Computed values

Ni$_2$Fe$_5$RuO$_{12}$ (R32) was studied in r²SCAN+U, where its net magnetization equals 0.0 μ_B/atom.
SrAgPoF (P4/nmm) was studied in r²SCAN+rVV10, where its net magnetization equals 0.0 μ_B/atom.
Lu$_2$Au$_2$Al (Immm) was studied in r2SCAN meta-GGA, where its net magnetization equals 0.0 μ_B/atom.
Within DFT (PBE), NiRh (I41/amd) is found to have a net magnetization of 0.8 μ_B/atom.
Within r²SCAN+rVV10, KLiSnTe$_2$ (Pnma) is found to have a net magnetization of 0.0 μ_B/atom.
Within r2SCAN meta-GGA, Ra$_2$BaWO$_6$ (R$\bar{3}$) is found to have a net magnetization of 0.0 μ_B/atom.
Within r²SCAN+rVV10, K$_3$VSe$_4$ (Pnma) is found to have a net magnetization of 0.0 μ_B/atom.
Within r²SCAN+D4, Cd$_3$AsSe$_4$Br (P6$_3$mc) is found to have a net magnetization of 0.0 μ_B/atom.
Within DFT (PBE), KBiO3 (R-3) is found to have a net magnetization of 0.0 μ_B/atom.
Within r2SCAN meta-GGA, Ti$_2$TcAl (Fm$\bar{3}$m) is found to have a net magnetization of 0.0 μ_B/atom.
Within r²SCAN+rVV10, Pb$_7$Br$_3$Cl$_{11}$ (Pm) is found to have a net magnetization of 0.0 μ_B/atom.
Rb$_2$SnAs$_2$S$_6$ (P$\bar{3}$) was studied in HSEsol, where its net magnetization equals 0.0 μ_B/atom.
Within DFT (PBE), YMgGa (P$\bar{6}$2m) is found to have a net magnetization of 0.0 μ_B/atom.
Within r²SCAN+U, Tl5Ni2Cl9 (C2/m) is found to have a net magnetization of 0.0 μ_B/atom.
Rb2CuMnBr6 (Pbam) was studied in r²SCAN+rVV10, where its net magnetization equals 0.4 μ_B/atom.
Within r2SCAN meta-GGA, Na3Nb3O6(BO3)2 (Pc) is found to have a net magnetization of 0.0 μ_B/atom.
Within DFT (PBE), RbBeF$_3$ (P2$_1$2$_1$2$_1$) is found to have a net magnetization of 0.0 μ_B/atom.
Within r²SCAN+rVV10, TlAuS (Imma) is found to have a net magnetization of 0.0 μ_B/atom.
VReCl$_6$ (Pmn2$_1$) was studied in r²SCAN+U, where its net magnetization equals 0.0 μ_B/atom.
As measured, Y2Co17 (P63/mmc) has a saturation moment per atom of 1.47 μB (Th2Ni17 type, 4.2 K). Within r2SCAN meta-GGA, Y$_2$Co$_{17}$ (P6$_3$/mmc) (remark: the magnetic order is undecided) is found to have a net magnetization of 1.5 μ_B/atom.
LiMgPdSn (F$\bar{4}$3m) was studied in DFT (PBE), where its net magnetization equals 0.0 μ_B/atom.
layered LiVO$_2$ (R$\bar{3}$m) was studied in r²SCAN+rVV10, where its net magnetization equals 0.0 μ_B/atom.
Within r2SCAN meta-GGA, Cr3F8 (P2) is found to have a net magnetization of 0.4 μ_B/atom.
AuInSe2 (I-42d) was studied in r2SCAN meta-GGA, where its net magnetization equals 0.0 μ_B/atom.